{"compound": "chalcopyrite silver gallium sulfide", "system": "-1.5% isotropic strain within the (001) plane", "method": "optB88-vdW", "strain energy [meV/atom]": 1.658, "direction-averaged in-plane stress σip (positive for tension) [GPa]": -0.838}
{"compound": "ScIn3GaN5", "space_group": "R3m", "system": "-1.5% biaxial strain in the (0001) plane", "method": "PBEsol", "strain energy [meV/atom]": 5.854, "direction-averaged in-plane stress σip (positive for tension) [GPa]": -4.419}
{"compound": "zincblende beryllium telluride", "system": "[110], [001] shear strain component = +1.5%", "method": "PBEsol", "strain energy [meV/atom]": 0.786, "shear stress τ [GPa]": 0.762}
{"compound": "ilmenite-type zinc metagermanate", "system": "+1.2% isotropic strain within the (0001) plane", "method": "PET-OMat-S (machine-learned potential)", "strain energy [meV/atom]": 3.709, "direction-averaged in-plane stress σip (positive for tension) [GPa]": 4.665}
{"compound": "Sn3Ge2S10", "space_group": "P-3m1", "system": "-0.8% biaxial strain in the (0001) plane", "method": "LDA", "strain energy [meV/atom]": 1.367, "direction-averaged in-plane stress σip (positive for tension) [GPa]": -1.332}
{"compound": "RbMgCl3", "space_group": "Pm-3m", "system": "-1% biaxial strain in the (110) plane", "method": "r2SCAN+D4", "strain energy [meV/atom]": 1.186, "direction-averaged in-plane stress σip (positive for tension) [GPa]": -0.779}
{"compound": "rhombohedral potassium lanthanum sulfide", "space_group": "R-3m, rhombohedral", "system": "ε_[1-100] = +3%, uniaxial", "method": "PBEsol+D3", "strain energy [meV/atom]": 5.364, "axial stress under uniaxial loading (tensile positive) [GPa]": 2.078}
{"compound": "Li2RaGeSe4", "space_group": "I-42m", "system": "+1.6% biaxial strain in the (001) plane", "method": "r²SCAN", "strain energy [meV/atom]": 2.744, "direction-averaged in-plane stress σip (positive for tension) [GPa]": 1.008}
{"compound": "trigonal Ca2SF2", "space_group": "P-3m1, trigonal", "system": "[0001], [1-100] shear strain component = +3%", "method": "LDA", "strain energy [meV/atom]": 2.494, "shear stress τ [GPa]": 1.646}
{"compound": "rhombohedral magnesium germanium nitride", "space_group": "R3m, rhombohedral", "system": "uniaxial [0001] strain of +1%, laterally clamped", "method": "rev-vdW-DF2", "strain energy [meV/atom]": 1.045, "axial stress under uniaxial loading (tensile positive) [GPa]": 2.907}
{"compound": "pyrite-type magnesium peroxide", "system": "ε_[001] = +3%, uniaxial", "method": "r²SCAN", "strain energy [meV/atom]": 5.692, "axial stress under uniaxial loading (tensile positive) [GPa]": 6.285}
{"compound": "tetragonal zirconium germanate", "space_group": "I4_1/a, tetragonal", "system": "-1.5% isotropic strain within the (001) plane", "method": "PET-MAD-S 1.6 (machine-learned potential)", "strain energy [meV/atom]": 7.166, "direction-averaged in-plane stress σip (positive for tension) [GPa]": -7.446}
{"compound": "TiPt6Pd", "space_group": "P4/mmm", "system": "+1% biaxial strain in the (001) plane", "method": "MACE-MPA-0 (machine-learned potential)", "strain energy [meV/atom]": 2.041, "direction-averaged in-plane stress σip (positive for tension) [GPa]": 2.058}
{"compound": "triclinic Sc2TeSe3", "space_group": "P1, triclinic", "system": "-3% isotropic strain within the (010) plane", "method": "LDA", "strain energy [meV/atom]": 12.09, "direction-averaged in-plane stress σip (positive for tension) [GPa]": -2.659}
{"compound": "rhombohedral ScGaAl2N4", "space_group": "R3m, rhombohedral", "system": "+0.75% isotropic strain within the (0001) plane", "method": "SOGGA", "strain energy [meV/atom]": 1.482, "direction-averaged in-plane stress σip (positive for tension) [GPa]": 2.869}
{"compound": "rhombohedral SnGe3", "space_group": "R3m, rhombohedral", "system": "-0.5% isotropic strain within the (0001) plane", "method": "SevenNet-l3i5 (machine-learned potential)", "strain energy [meV/atom]": 0.345, "direction-averaged in-plane stress σip (positive for tension) [GPa]": -0.422}
{"compound": "chalcopyrite CuBS2", "system": "+2% isotropic strain within the (110) plane", "method": "LDA", "strain energy [meV/atom]": 9.029, "direction-averaged in-plane stress σip (positive for tension) [GPa]": 5.368}
{"compound": "Ba3As2P4N8O6", "space_group": "P-1", "system": "-2.4% uniaxial strain along [001]", "method": "r2SCAN+SOC", "strain energy [meV/atom]": 4.071, "axial stress under uniaxial loading (tensile positive) [GPa]": -3.935}
{"compound": "chalcopyrite zinc germanium arsenide", "system": "ε_[100] = -2%, uniaxial", "method": "PBEsol+D3(BJ)", "strain energy [meV/atom]": 1.993, "axial stress under uniaxial loading (tensile positive) [GPa]": -1.415}
{"compound": "tetragonal Sr3Sc2O6", "space_group": "I4/mmm, tetragonal", "system": "-1.2% isotropic strain within the (001) plane", "method": "r²SCAN", "strain energy [meV/atom]": 3.339, "direction-averaged in-plane stress σip (positive for tension) [GPa]": -3.014}
{"compound": "trigonal AlBNP", "space_group": "P3m1, trigonal", "system": "uniaxial [1-100] strain of -3%, laterally clamped", "method": "SCAN", "strain energy [meV/atom]": 13.52, "axial stress under uniaxial loading (tensile positive) [GPa]": -12.72}
{"compound": "rhombohedral Mg5SSeTe3", "space_group": "R3m, rhombohedral", "system": "uniaxial [0001] strain of +1.6%, laterally clamped", "method": "PBEsol", "strain energy [meV/atom]": 1.611, "axial stress under uniaxial loading (tensile positive) [GPa]": 1.089}
{"compound": "monoclinic Al2GaB2P5", "space_group": "Cm, monoclinic", "system": "ε_[010] = +4.5%, uniaxial", "method": "vdW-DF3-opt1", "strain energy [meV/atom]": 16.30, "axial stress under uniaxial loading (tensile positive) [GPa]": 6.837}
{"compound": "TaNb5S6", "space_group": "P-31m", "system": "+2% biaxial strain in the (0001) plane", "method": "PBEsol", "remark": "doubtful", "strain energy [meV/atom]": 11.07}
{"compound": "β-As2Te3", "space_group": "R-3m", "system": "+0.8% biaxial strain in the (0001) plane", "method": "LDA", "strain energy [meV/atom]": 0.903, "direction-averaged in-plane stress σip (positive for tension) [GPa]": 0.694}
{"compound": "trigonal tin monosulfide", "space_group": "P3m1, trigonal", "system": "under biaxial strain of +1.5% in the (0001) plane, other dimensions fixed", "method": "rev-vdW-DF2", "remark": "doubtful: it relaxed to a cell whose proportions differ from the given one's by over 8%", "strain energy [meV/atom]": 2.466, "direction-averaged in-plane stress σip (positive for tension) [GPa]": 1.020}
{"compound": "orthorhombic Cu2SiS3", "space_group": "Cmc2_1, orthorhombic", "system": "under biaxial strain of +2.25% in the (010) plane, other dimensions fixed", "method": "r²SCAN", "strain energy [meV/atom]": 10.94, "direction-averaged in-plane stress σip (positive for tension) [GPa]": 4.237}
{"compound": "trigonal MgZn5S4Se2", "space_group": "P3m1, trigonal", "system": "under biaxial strain of +2% in the (0001) plane, other dimensions fixed", "method": "r²SCAN", "strain energy [meV/atom]": 8.300, "direction-averaged in-plane stress σip (positive for tension) [GPa]": 3.012}
{"compound": "MgTiIrAl", "space_group": "F-43m", "system": "+1.6% biaxial strain in the (001) plane", "method": "PBEsol", "strain energy [meV/atom]": 3.915, "direction-averaged in-plane stress σip (positive for tension) [GPa]": 2.714}
{"compound": "In2Ga3NAs4", "space_group": "R3m", "system": "+3% biaxial strain in the (0001) plane, other dimensions held", "method": "PBEsol", "strain energy [meV/atom]": 19.37, "direction-averaged in-plane stress σip (positive for tension) [GPa]": 4.345}
{"compound": "tetragonal beryllium hydride", "space_group": "I-42d, tetragonal", "system": "ε_[100] = -2.4%, uniaxial", "method": "BEEF-vdW", "strain energy [meV/atom]": 1.025, "axial stress under uniaxial loading (tensile positive) [GPa]": -1.238}
{"compound": "trigonal GaBP2", "space_group": "P3m1, trigonal", "system": "+1.6% isotropic strain within the (10-10) plane", "method": "PBEsol", "strain energy [meV/atom]": 6.524, "direction-averaged in-plane stress σip (positive for tension) [GPa]": 4.253}